First-principles data

r²SCAN run on amorphous indium gallium zinc oxide with an atomic ratio of In:Ga:Zn = 5:1:6, In atom (bonded to 6 O; 2.70 Å from the defect) at an O vacancy holding two H (charge +2; as one H on metal and a hydroxyl; the missing O was bonded to 4 Zn; nearest metals Zn at 1.9 Å, Zn at 1.9 Å, Zn at 2.0 Å, Zn at 2.0 Å and Ga at 3.6 Å) (remark: such values missed their lab check, which had only other elements; a learned potential made the glass) finished: ¹¹⁵In NQCC (C_Q) = 160 MHz, asymmetry η_Q of the quadrupole coupling tensor = 0.59
PBEsol ΔSCF on r2SCAN+rVV10 geometries run on clean GaN(10-10), C atom (in C3H7O; bonded to 3 H and C; C-C 1.52 Å) of reacted iPrOH (split into C3H7O (on Ga) and H (on N)), 1.01 nm⁻² coverage (remark: its lab check passed, but had no case like this; other products may be lower) finished: E_B(C 1s) (adsorbate-free surface E_vac = 0, calibrated to one experimental line) = 289.33 eV